1. C4H12FNO4Os [Aem2]: r2SCAN+rVV10 electrons per atom (filled shells, C 2p) 3.2, band centre from the valence band top (filled shells, C 2p) -3.56 eV, electrons per atom (filled shells, O 2p) 4.6, band centre from the valence band top (filled shells, O 2p) -2.16 eV, electrons per atom (filled shells, F 2p) 5.7, band centre from the valence band top (filled shells, F 2p) -0.83 eV
2. Ba2NiUO6 [Fm-3m]: r2SCAN+U electrons per atom (filled shells, Ba 5p) 5.9, band centre from the valence band top (filled shells, Ba 5p) -11.28 eV, electrons per atom (filled shells, Ni 3d) 8.2, band centre from the valence band top (filled shells, Ni 3d) -2.79 eV, electrons per atom (filled shells, U 6d) 1.9, band centre from the valence band top (filled shells, U 6d) -3.57 eV
3. ZrTiZnAl [P4mm]: r²SCAN electrons per atom (filled shells, Al 3p) 2.4, band centre from the Fermi level (filled shells, Al 3p) -2.92 eV
4. Ag2AlCr2S6 [C2/m]: r²SCAN electrons per atom (filled shells, Ag 4d) 9.8, band centre from the Fermi level (filled shells, Ag 4d) -3.48 eV, electrons per atom (filled shells, Al 3p) 1.7, electrons per atom (filled shells, Cr 3d) 4.7, band centre from the Fermi level (filled shells, Cr 3d) -2.39 eV, electrons per atom (filled shells, S 3p) 4.7
5. RhCuZnGa [Pmmm]: r²SCAN electrons per atom (filled shells, Rh 4d) 8.6, band centre from the Fermi level (filled shells, Rh 4d) -2.86 eV, electrons per atom (filled shells, Cu 3d) 9.7, band centre from the Fermi level (filled shells, Cu 3d) -3.56 eV, electrons per atom (filled shells, Zn 3d) 10, band centre from the Fermi level (filled shells, Zn 3d) -7.83 eV
6. grumiplucite (Bi2HgS4): r2SCAN+rVV10 electrons per atom (filled shells, Bi 6s) 2.0, band centre from the valence band top (filled shells, Bi 6s) -9.89 eV, electrons per atom (filled shells, Bi 6p) 2.2, electrons per atom (filled shells, Hg 5d) 9.9, band centre from the valence band top (filled shells, Hg 5d) -6.47 eV, electrons per atom (filled shells, S 3p) 4.7
7. LaAgZnAl [F-43m]: r²SCAN electrons per atom (filled shells, Zn 3d) 9.9, band centre from the Fermi level (filled shells, Zn 3d) -7.64 eV, electrons per atom (filled shells, Al 3p) 2.5, band centre from the Fermi level (filled shells, Al 3p) -2.34 eV
8. VCrMn2 [P4/mmm]: r²SCAN electrons per atom (filled shells, V 3d) 4.0, band centre from the Fermi level (filled shells, V 3d) -1.90 eV, electrons per atom (filled shells, Cr 3d) 5.0, band centre from the Fermi level (filled shells, Cr 3d) -2.74 eV, electrons per atom (filled shells, Mn 3d) 5.7, band centre from the Fermi level (filled shells, Mn 3d) -3.04 eV
9. La4Ir2Te [R-3m]: r2SCAN+rVV10 electrons per atom (filled shells, Te 5s) 1.6, band centre from the Fermi level (filled shells, Te 5s) -11.27 eV, electrons per atom (filled shells, Te 5p) 4.5, band centre from the Fermi level (filled shells, Te 5p) -2.93 eV
10. NaTlSn2I6 [R3]: r2SCAN+rVV10 electrons per atom (filled shells, Tl 6s) 2.0, band centre from the valence band top (filled shells, Tl 6s) -4.84 eV, electrons per atom (filled shells, Tl 6p) 0.9, electrons per atom (filled shells, Sn 5s) 1.9, band centre from the valence band top (filled shells, Sn 5s) -6.10 eV, electrons per atom (filled shells, Sn 5p) 1.7
11. C12H10AgN3O5 [C2]: r2SCAN+rVV10 electrons per atom (filled shells, N 2p) 2.8, band centre from the valence band top (filled shells, N 2p) -5.71 eV, electrons per atom (filled shells, H 1s) 0.7, band centre from the valence band top (filled shells, H 1s) -6.48 eV
12. Rb6I3Br2Cl [C2/m]: r2SCAN+rVV10 electrons per atom (filled shells, Rb 4p) 6.0, band centre from the valence band top (filled shells, Rb 4p) -9.38 eV, electrons per atom (filled shells, I 5p) 5.7, band centre from the valence band top (filled shells, I 5p) -0.43 eV, electrons per atom (filled shells, Br 4p) 5.8, band centre from the valence band top (filled shells, Br 4p) -1.09 eV
13. La2Ni2Ag [P4/mbm]: r²SCAN electrons per atom (filled shells, Ag 4d) 9.8, band centre from the Fermi level (filled shells, Ag 4d) -4.90 eV
14. La4AuGaN [Cmcm]: r²SCAN electrons per atom (filled shells, La 5d) 1.9, band centre from the Fermi level (filled shells, La 5d) -1.73 eV, electrons per atom (filled shells, La 4f) 0.2, band centre from the Fermi level (filled shells, La 4f) -1.79 eV, electrons per atom (filled shells, Au 5d) 9.5, band centre from the Fermi level (filled shells, Au 5d) -4.66 eV
15. TbRu2Si2 [I4/mmm]: r²SCAN electrons per atom (filled shells, Tb 5d) 2.0, band centre from the Fermi level (filled shells, Tb 5d) -2.78 eV, electrons per atom (filled shells, Ru 4d) 7.5, band centre from the Fermi level (filled shells, Ru 4d) -2.48 eV, electrons per atom (filled shells, Si 3p) 2.7, band centre from the Fermi level (filled shells, Si 3p) -3.54 eV
16. Hf10VSb5 [I422]: r²SCAN electrons per atom (filled shells, Sb 5p) 3.6, band centre from the Fermi level (filled shells, Sb 5p) -4.09 eV
17. CaMg9Pt2 [I41/amd]: r²SCAN electrons per atom (filled shells, Pt 5d) 9.5, band centre from the Fermi level (filled shells, Pt 5d) -3.31 eV
18. C14H20N4S [P21]: r2SCAN+rVV10 electrons per atom (filled shells, S 3p) 4.5, band centre from the valence band top (filled shells, S 3p) -1.01 eV
19. Mg14CrAl [Amm2]: r²SCAN electrons per atom (filled shells, Cr 3d) 5.1, band centre from the Fermi level (filled shells, Cr 3d) -2.02 eV, electrons per atom (filled shells, Al 3p) 3.5, band centre from the Fermi level (filled shells, Al 3p) -2.66 eV
20. YCuZnGe2 [I-4m2]: r²SCAN electrons per atom (filled shells, Ge 4s) 1.4, band centre from the Fermi level (filled shells, Ge 4s) -9.75 eV, electrons per atom (filled shells, Ge 4p) 3.4, band centre from the Fermi level (filled shells, Ge 4p) -4.00 eV
21. Cs3Ce3PuSe8 [R-3m]: r2SCAN+rVV10 electrons per atom (filled shells, Pu 5f) 5.2, band centre from the Fermi level (filled shells, Pu 5f) -1.08 eV, electrons per atom (filled shells, Se 4p) 4.7, band centre from the Fermi level (filled shells, Se 4p) -2.23 eV
22. Cs2Sr(N3)4 [Cmcm]: r²SCAN electrons per atom (filled shells, Cs 5p) 6.0, band centre from the valence band top (filled shells, Cs 5p) -7.22 eV, electrons per atom (filled shells, N 2p) 3.3, band centre from the valence band top (filled shells, N 2p) -4.11 eV
23. BeB2H6 [Ibam]: r2SCAN+rVV10 electrons per atom (filled shells, B 2p) 2.7, band centre from the valence band top (filled shells, B 2p) -2.15 eV, electrons per atom (filled shells, H 1s) 0.9, band centre from the valence band top (filled shells, H 1s) -3.31 eV
24. Cs2TlBiO4 [I-4]: r²SCAN electrons per atom (filled shells, Cs 5p) 5.9, band centre from the valence band top (filled shells, Cs 5p) -8.65 eV, electrons per atom (filled shells, Tl 6s) 0.9, band centre from the valence band top (filled shells, Tl 6s) -6.06 eV, electrons per atom (filled shells, Tl 6p) 0.9, band centre from the valence band top (filled shells, Tl 6p) -3.57 eV